DFT results

formula & system & theory & remark & G(TS2) − G(separated reactants) for H transfer at 25 °C [kJ/mol] \\
\hline
acid hydrolysis of the Si–O bond in the SiO$_2$ cluster model Si(OSiH$_3$)$_2$(OH)-OSiH$_3$ by aqueous H$_3$O⁺ & associative attack at 1 molar etchant, with 3 more water molecules included explicitly & LC-ωPBE-D3(BJ)/SMD//B3LYP-D4 & this method missed its lab check; in ωB97M-V/SMD it lies below a neighboring minimum, so is no barrier from that side; probably too high, as the hydronium must stay beside the bond & 83.2 \\